Computed values

β-KBiS2, native S interstitial by HSE06 hybrid DFT (remark: further charges may be stable) → trap level Et − Ev (2+/4+) 0.40 eV, trap depth Ec − Et (2+/4+) 1.74 eV, trap level Et − Ev (0/2+) 0.86 eV, trap depth Ec − Et (0/2+) 1.28 eV
ordered CuGaTe0.5S1.5 (space group C2), S vacancy defect, 4c site (0.25, 0.28, 0.75) by HSE06 hybrid DFT (remark: further charges may be stable) → trap level Et − Ev (2−/0) 1.40 eV, trap depth Ec − Et (2−/0) 0.37 eV
AgNb(PO4)2 (space group C2/m), N replacing O, 8j site at (0.08, 0.26, 0.67) by r2SCAN with HSE06 band edges (remark: further charges may be stable) → trap level Et − Ev (−/0) 1.16 eV, trap depth Ec − Et (−/0) 1.83 eV
monoclinic HfO2 (space group P21/c), Zr on Hf's site next to Zr on Hf's site by HSE06 hybrid DFT → trap level Et − Ev (−/0) 5.48 eV, trap depth Ec − Et (−/0) 0.21 eV